Simulation summary

CsBrF (space group I4/mmm), (110) surface plane, 12.1 Å film by LDA => ionization potential 5.8 eV
Hf2TiCN2 (space group P3m1), Ge atom occupying a C lattice site, 1 in 4 by r2SCAN+rVV10 (remark: doubtful: it includes the strain energy of another functional's geometry) => substitution energy 4.1 eV
Al2PAs (space group R3m), (11-20) surface, 6.0 Å film by HSE06@PBE => calculated E_g 1.0 eV
SnPt2S6 (space group P-31m), freestanding sheet, 1 layer by r2SCAN+D3(BJ) => average nearest-neighbor distance ⟨d_NN⟩ 2.408 Å, height difference Δz between the highest and lowest atoms 2.640 Å, a-axis lattice constant 6.167 Å
face-centered cubic Ti, (110) surface plane, 17.2 Å film by PBEsol => E_vac − E_F 3.4 eV; vs expt.: Ti (P63/mmc): work function 4.2 eV (photoelectric emission)
Mg6S2Se3Te (space group Pm) by LDA => m_e* 0.19 mₑ
InSbSe3, neutral vacancy on the Se sublattice (next to 4 In and 2 Sb) in a sheet, 20-atom cell, from the pure elements by LDA (remark: doubtful: it includes the strain energy of another functional's geometry) => E_f 1.6 eV
ScGaAl2O6 (space group R3), neutral vacancy on the Al sublattice (site 1 of 2), 40-atom cell by HSE06 => calculated widest gap in the density of states around E_F 4.599 eV, calculated gap between the highest occupied and lowest unoccupied levels 1.045 eV, total spin magnetic moment of the cell 3 Bohr magnetons, maximum local spin moment 0.595 Bohr magnetons
Ni3Al4 (space group C2/m), (001) surface plane, 9.1 Å film by PBE => γ_surf 1.4 J/m^2
galena (PbS) (space group Fm-3m), (110) surface, 12.7 Å film by rSCAN (remark: doubtful: it includes the strain energy of another functional's geometry) => γ_surf 0.4 J/m^2
WC-type MoP, (11-20) surface plane, 8.1 Å film by PBE => density of states N(E) averaged over approximately E_F ± 0.2 eV 0.953 states/eV per atom
Si2GeSn (space group R3m), Bi atom occupying a Sn lattice site, 1 in 7 by LAK (remark: doubtful) => density of states N(E) averaged over approximately E_F ± 0.4 eV 0.167 states/eV per atom
GeSi2C2Sn (space group P3m1), P atom occupying a C lattice site (next to 4 Si), 1 in 8 by LAK => density of states N(E) averaged over approximately E_F ± 0.4 eV 0.091 states/eV per atom
HfZr2Ti2N5 (space group Cm), C substituting for N (next to 1 Hf, 1 Ti and 4 Zr), 1 in 15 by MACE-MPA-0 (machine-learned potential) => substitution energy 1.3 eV
Bi2Sb2Te5Se (space group Cm), (010) surface, 6.4 Å film by r2SCAN (remark: doubtful: it includes the strain energy of another functional's geometry) => γ_surf 0.4 J/m^2
NaAuPb (space group Fmmm) by r2SCAN => density of states N(E) averaged over approximately E_F ± 0.4 eV 0.323 states/eV per atom
Co4HfZrSi4 (space group C2/m), (010) surface plane, 3.7 Å film by WC => E_vac − E_F 4.5 eV
6H-SiC by PBE0+D3(BJ)-ATM => calculated widest gap in the density of states around E_F 3.634 eV, calculated gap between the highest occupied and lowest unoccupied levels 3.634 eV; vs expt.: band gap 2.86 eV (6H, 298 K, indirect)
HfN (space group P63/mmc), (10-10) surface plane, 5.4 Å film by RPBE => density of states N(E) averaged over approximately E_F ± 0.2 eV 0.306 states/eV per atom
B20 OsSi, (001) surface plane, 9.6 Å film by PBE => E_vac − E_F 4.9 eV
MgSn2O3 (space group Cmme) by PBE+D3(BJ) => volume per atom 17 Å^3/atom
LiPt (space group P-6m2), (11-20) surface plane, 6.9 Å film by MACE-MPA-0 (machine-learned potential) => γ_surf 1.5 J/m^2
Co4AlGa3 (space group Im-3m) by r2SCAN => density of states N(E) averaged over approximately E_F ± 0.4 eV 0.465 states/eV per atom, polycrystalline shear modulus in the Voigt-Reuss-Hill approximation 97.67 GPa, Young's modulus (Voigt–Reuss–Hill average) 252.4 GPa, highest Γ-point phonon frequency of the simulation cell 356.9 cm^-1, excess enthalpy over a mechanical mixture of Pm-3m CoGa and Pm-3m CoAl -1.154 meV atom⁻¹, ν_H 0.292
SnGe7C4 (space group Cm), Ga atom occupying a C lattice site (site 2 of 4), 8.33% Ga by PBEsol => a-axis lattice constant 13.56 Å, length of lattice vector b 3.497 Å, c lattice constant 8.661 Å, average distance from the impurity site to the 4 nearest atoms 2.340 Å, volume change per atom 3.167 %